Simulation summary

the cubic NaCl(110)/tetragonal SnO2(110) interface was studied in r2SCAN+rVV10 with HSE06 band edges, where its valence offset (film less substrate) equals 0.121 eV and its conduction offset (film less substrate) equals 3.95 eV.
Within r2SCAN+rVV10 with HSE06 band edges, the tetragonal InGaSb2(100) [zincblende (110)]/rhombohedral LiRhO2(10-14) interface is found to have a valence offset (film less substrate) of 0.995 eV and a conduction offset (film less substrate) of -2.27 eV.
the rhombohedral RbHoO2(10-14)/cubic ZnS(110) interface was studied in r2SCAN+rVV10 with HSE06 band edges (remark: 4f levels left out), where its valence offset (film less substrate) equals -0.716 eV and its conduction offset (film less substrate) equals 0.944 eV.
the cubic Na2S(111)/cubic InSb(111)A interface, lattice match 2 was studied in r2SCAN+rVV10 with HSE06 band edges, where its valence offset (film less substrate) equals -2.31 eV and its conduction offset (film less substrate) equals 1.19 eV.
Within r2SCAN+rVV10 with HSE06 band edges, Pnma YAlO3(001) on R-3 MnTiO3(10-14), fit 2 is found to have a valence offset (film less substrate) of -2.05 eV and a conduction offset (film less substrate) of 1.95 eV.
Within r2SCAN+rVV10 with HSE06 band edges, the tetragonal CuAlTe2(110)/hexagonal WSe2(0001) interface is found to have a valence offset (film less substrate) of -0.240 eV and a conduction offset (film less substrate) of 0.456 eV.
Within r2SCAN+rVV10 with HSE06 band edges, the orthorhombic PrScO3(101)/tetragonal Si3Ge(110) [diamond structure (100)] interface, lattice match 2 (remark: 4f levels left out) is found to have a valence offset (film less substrate) of -3.36 eV and a conduction offset (film less substrate) of 1.88 eV.
F-43m BeTe(110) on P63/mmc GaS(0001) was studied in r2SCAN+rVV10 with HSE06 band edges, where its valence offset (film less substrate) equals 0.623 eV and its conduction offset (film less substrate) equals 0.729 eV.
the cubic Na2S(111)/cubic Ge(111) interface was studied in r2SCAN+rVV10 with HSE06 band edges, where its valence offset (film less substrate) equals -2.76 eV and its conduction offset (film less substrate) equals 0.159 eV.
the rhombohedral KErTe2(11-20)/tetragonal PtS(112) interface was studied in r2SCAN+rVV10 with HSE06 band edges (remark: 4f levels left out), where its valence offset (film less substrate) equals 0.474 eV and its conduction offset (film less substrate) equals 0.554 eV.
Within r2SCAN+rVV10 with HSE06 band edges, the cubic CsF(100)/rhombohedral InF3(11-20) interface is found to have a valence offset (film less substrate) of 3.59 eV and a conduction offset (film less substrate) of 4.50 eV.
Within r2SCAN+rVV10 with HSE06 band edges, the cubic Cs2ZrCl6(110)/cubic Cu2O(110) interface is found to have a valence offset (film less substrate) of -3.33 eV and a conduction offset (film less substrate) of -0.356 eV.
Within r2SCAN+rVV10 with HSE06 band edges, the tetragonal AgGaTe2(101)/hexagonal GaN(11-20) interface is found to have a valence offset (film less substrate) of 1.61 eV and a conduction offset (film less substrate) of -0.532 eV.
the tetragonal Cu2ZnSiTe4(103)/SnSe(100) (Pnma) interface was studied in r2SCAN+rVV10 with HSE06 band edges, where its valence offset (film less substrate) equals 0.212 eV and its conduction offset (film less substrate) equals 0.108 eV.
the cubic CoAl2O4(100)/cubic GaAs(100) interface, lattice match 2 was studied in r2SCAN+rVV10 with HSE06 band edges, where its valence offset (film less substrate) equals -1.96 eV and its conduction offset (film less substrate) equals 1.82 eV.
the cubic BaTe(100)/orthorhombic ZrO2(100) interface was studied in r2SCAN+rVV10 with HSE06 band edges, where its valence offset (film less substrate) equals 3.11 eV and its conduction offset (film less substrate) equals -0.348 eV.